{"formula": "2nd intermediate in Si-Ge cleavage with HF2⁻(aq) as the etching species and the Si(GeH3)(OH)2-GeH3 cluster standing in for SiGe", "case": "3 further explicit waters, etchant at 1 mol/L, associative path; at this point: with the bond broken and a new group on the center", "xc": "B3LYP-D4/C-PCM", "Si-Ge distance (bond to the leaving group) [Å]": 4.795, "Si-F distance (new bond) [Å]": 1.628, "angle between the new bond and the bond to the leaving group [degrees]": 176}
{"formula": "bromine-covered silicon (111) surface", "case": "reaction H2(g) + Br* → H* + HBr(g) (exchange with a surface group; the two bonds swap partners) at a surface Si atom, slab model with a 1.15 nm² lateral cell", "xc": "r2SCAN+rVV10", "remark": "not checked against measurements", "reaction energy (from the separated reactants to the separated products) [eV]": 0.73, "reaction energy (from the separated reactants to the adsorbed products, before desorption) [eV]": 0.50, "desorption energy of the gaseous product [eV]": 0.23}